First-principles data

According to r2SCAN+rVV10, the reaction [C4H9S]* + HfI4 → I* + [C4H9S]HfI3 at a full inhibitor layer of butanethiol (bound by BuSH → C4H9S* + ½ H2; 6.1 per nm²) on bare Cu(111) (1.48 nm² cell) (remark: not checked against measurements; a surface atom is drawn up, over an unknown barrier) has a reaction energy with the products still adsorbed, referenced to the separated reactants of 1.45 eV and a reaction energy from the separated reactants to the separated products of 2.14 eV.
At the DFT-HSE06 level, oxygen vacancy (V_O) close to the interface between amorphous Al₂O₃ and amorphous InGaZn₄O₇ (0.2 Å into the amorphous Al2O3 from interface 1, at a site bonded to 1 Al + 1 Ga + 2 Zn, Fermi level at the VBM of amorphous InGaZn4O7, against O2 molecules) (remark: one site in one model; a nearby site is lower; a lower state of another sort isn't counted; not checked against measurements) shows a formation energy, charge state +1 of 2.48 eV.
According to ωB97M-V//r2SCAN+rVV10, the reaction Hf(OCH3)2* + F* + CH3OH(g) → Hf(OCH3)3* + HF(g) at a top Hf atom (originally bonded to 5 F and 1 O) on amorphous HfO2 with 6.7 F per nm² (1.19 nm² cell) (remark: not checked against measurements; one patch of a glass that a learned potential made; the surface is metastable, as it has a lower form) has a reaction energy for uptake of the ligand of 0.34 eV.
According to CCSD(T) with measured sublimation enthalpies and rev-vdW-DF2's formation energy of the solid, the reaction 3/2 [RhCl(CO)2]2(g) + 11 SiH3Cl(g) → Rh3Si4(s) + 7 SiCl2(g) + 6 CO(g) + 33/2 H2(g) has an enthalpy of reaction at 298 K of 4.66 eV.
At the DFT-r2SCAN level, wurtzite AlN alloyed with B at 25% of cation sites, with B filling contiguous (0001) planes in turn (variable-cell relaxation to zero stress, Al₃₆B₁₂N₄₈ supercell) (remark: the same calculation in r2SCAN+rVV10 missed its lab check) shows an ε∞ (E ⊥ c) of 4.24 and an extraordinary component of the high-frequency dielectric tensor, E ∥ c of 4.33.
According to ωB97M-V//ωB97X-D3(BJ), gaseous Sb(SiMe3)⁻ (anion of: (trimethylsilyl)antimony) has a lowest-energy spin multiplicity of 2.
According to PBE0-D3(BJ)//ωB97X-D3(BJ), dissociative ionization of gaseous AlH₃(PH₃) by electron impact to give AlH₃ + PH₃⁺ + 2 e⁻ (remark: not checked against measurements) has a thermodynamic threshold (T = 0 K) of 10.38 eV.
At the rev-vdW-DF2 level, the reaction Ru(CH2CHCHCH2)(PhEt)* → Ru(cyclo[C(CHCH3)CHCHCHCHCH])(CH2CHCHCH2)* + H* on Ru(0001) precovered with 1.3 PhEt per nm² (1.59 nm² cell, PhEt: ethylbenzene) shows a C-H bond length in the transition state (breaking bond) of 1.46 Å, a ν‡ (magnitude of the imaginary frequency, fixed slab) of 875 1/cm, a total net Bader charge of the adsorbed species in the TS geometry of -0.68 e and an E_ZPE(TS) − E_ZPE(IS) of -0.15 eV.